Calculations on Ti on top of a-SiO₂ with DFT-r2SCAN (remark: a learned potential made the glass; the effective work function missed its lab check) yield a unrelaxed work of separation of 2.908 J/m².